Computed values

| Compound | Symmetry | System | Functional | Result | measured |
|---|---|---|---|---|---|
| TiRhCoPb | #160 | - | PBEsol | ρ 11.33 g/cc; average distance from each atom to its closest neighbor 2.693 Å; cell parameter a 4.414 Å; cell length c 10.86 Å; mean distance between the lead site and the 8 closest atoms 2.707 Å | - |
| Sc2GeTe4 | #227 | - | r²SCAN | ρ 4.931 g/cc; average distance from each atom to its closest neighbor 2.865 Å; cell parameter a 12.19 Å; mean distance between the tellurium site and the 4 closest atoms 2.914 Å | - |
| indium telluride chloride | #12 | - | r²SCAN+rVV10 | ρ 4.476 g/cc; average distance from each atom to its closest neighbor 2.549 Å; cell parameter a 14.53 Å; cell length b 4.391 Å; cell length c 7.064 Å; lattice parameter β (conventional cell) 113.8 ° | - |
| CoFe | #12 | - | PBEsol | ρ 9.678 g/cc; average distance from each atom to its closest neighbor 2.376 Å; cell parameter a 8.784 Å; cell length b 2.426 Å; cell length c 4.204 Å; lattice parameter β (conventional cell) 118.4 ° | CoFe (wairauite, Pm-3m): density 8.2 g/cm³ |
| EuNiGe3 | I4mm | - | PBEsol | ρ 7.970 g/cc; average distance from each atom to its closest neighbor 2.480 Å; cell parameter a 4.288 Å; cell length c 9.711 Å; mean distance between the nickel site and the 5 closest atoms 2.335 Å | a = 4.339, c = 9.887 Å (BaNiSn3 type, polycrystal) |
| HfCuIn | #189 | - | r²SCAN | ρ 10.99 g/cc; average distance from each atom to its closest neighbor 2.678 Å; cell parameter a 6.806 Å; cell length c 4.032 Å; mean distance between the indium site and the 12 closest atoms 2.943 Å | - |
| Ba2SnO2Te2 | P21/m | - | r²SCAN | ρ 4.779 g/cc; average distance from each atom to its closest neighbor 2.383 Å; cell parameter a 7.561 Å; cell length b 6.391 Å; avg. 1NN shell distance (Te site) 2.733 Å | - |
| VFeCoGe | #99 | - | r²SCAN | ρ 8.230 g/cc; average distance from each atom to its closest neighbor 2.473 Å; cell parameter a 2.961 Å; cell length c 5.487 Å; mean distance between the iron site and the 14 closest atoms 2.663 Å | - |
| carbon diselenide | #136 | - | HSE06+D3 | ρ 2.650 g/cc; average distance from each atom to its closest neighbor 1.686 Å; cell parameter a 5.769 Å; cell length c 6.401 Å; avg. 1NN shell distance (Se site) 1.686 Å | - |
| Ce2NOCl | #11 | - | PBEsol | ρ 6.158 g/cc; average distance from each atom to its closest neighbor 2.429 Å | - |
| SrPdSn2 | #63 | - | r²SCAN | ρ 6.813 g/cc; average distance from each atom to its closest neighbor 2.878 Å; cell parameter a 4.655 Å; cell length b 19.76 Å; cell length c 4.572 Å; mean distance between the strontium site and the 15 closest atoms 3.628 Å | - |
| Ir4Cu3Al | #139 | - | r²SCAN | ρ 15.70 g/cc; average distance from each atom to its closest neighbor 2.552 Å; cell parameter a 4.184 Å; cell length c 11.92 Å; mean distance between the iridium site and the 12 closest atoms 2.698 Å | - |
| C4H6Cl10Sn4 | #2 | - | HSE06+D3 | ρ 2.717 g/cc; average distance from each atom to its closest neighbor 1.779 Å; cell parameter a 6.539 Å; cell length b 8.725 Å; cell length c 9.657 Å; mean distance between the tin site and the 4 closest atoms 2.256 Å | - |
| WCu3Al2 | P63/mmc | - | r²SCAN | ρ 8.990 g/cc; average distance from each atom to its closest neighbor 2.470 Å; cell parameter a 4.085 Å; cell length c 10.95 Å; mean distance between the tungsten site and the 14 closest atoms 2.751 Å | - |
| C6H8P8S8 | #12 | 3 GPa | rVV10 | ρ 2.297 g/cc; average distance from each atom to its closest neighbor 1.667 Å; avg. 1NN shell distance (P site) 1.596 Å | - |
| Rb3TaS4 | #217 | - | HSE06 | ρ 3.499 g/cc; average distance from each atom to its closest neighbor 2.668 Å; cell parameter a 8.127 Å; avg. 1NN shell distance (S site) 2.279 Å | - |
| Tl5CuO2Te | #123 | - | r²SCAN | ρ 8.097 g/cc; average distance from each atom to its closest neighbor 2.487 Å; cell parameter a 5.357 Å; cell length c 8.897 Å; mean distance between the thallium site and the 2 closest atoms 2.687 Å | - |
| Au2Ga2S3Se | #160 | - | r²SCAN+D3(BJ) | ρ 6.207 g/cc; average distance from each atom to its closest neighbor 2.365 Å; cell parameter a 3.851 Å; cell length c 44.28 Å; mean distance between the gold site and the 4 closest atoms 2.450 Å | - |
| Sr3Ta2HfO9 | #164 | - | r²SCAN | ρ 7.840 g/cc; average distance from each atom to its closest neighbor 2.185 Å; cell parameter a 5.746 Å; cell length c 7.017 Å; mean distance between the hafnium site and the 6 closest atoms 2.065 Å | - |
| TiW2S2Se4 | P3m1 | - | r²SCAN+D3(BJ) | ρ 7.138 g/cc; average distance from each atom to its closest neighbor 2.497 Å; cell parameter a 3.309 Å; cell length c 19.52 Å; mean distance between the tungsten site and the 6 closest atoms 2.531 Å | - |
| PtSi4 | Ccce | - | PBEsol | ρ 6.729 g/cc; average distance from each atom to its closest neighbor 2.446 Å; cell parameter a 5.565 Å; cell length b 9.790 Å; cell length c 5.570 Å; mean distance between the silicon site and the 2 closest atoms 2.454 Å | - |
| CeCu2Pb2 | #139 | - | PBEsol | ρ 10.25 g/cc; average distance from each atom to its closest neighbor 2.772 Å; cell parameter a 4.451 Å; cell length c 11.15 Å; mean distance between the lead site and the 5 closest atoms 2.657 Å | - |
| CuHgAlSe3 | #8 | - | HSE06 | ρ 6.035 g/cc; average distance from each atom to its closest neighbor 2.435 Å; cell parameter a 13.55 Å; cell length b 4.057 Å; cell length c 5.861 Å; lattice parameter β (conventional cell) 115.6 ° | - |
| C2HgN2Se2 | #12 | - | HSE06+D3 | ρ 4.216 g/cc; average distance from each atom to its closest neighbor 1.540 Å; cell parameter a 11.28 Å; cell length b 4.189 Å; cell length c 6.890 Å; lattice parameter β (conventional cell) 96.52 ° | - |